ordered Hf₀.₅Zr₀.₅PI, 2D form / PBE / E_vac − E_VBM: 5.50 eV
(1 1 0) antifluorite Na₂Te surface, 15.5-Å-thick slab / PBE / specific surface energy: 0.27 J m-2
BaSeS in Cc / PBEsol (remark: doubtful) / directionally averaged hole effective mass (harmonic mean): 1.294 m_e
MoRu2Co in P4/mmm, Ti substituting for Mo, 25% Ti / PBE / density of states N(E) averaged over approximately EF ± 0.4 eV: 0.987 states/eV per atom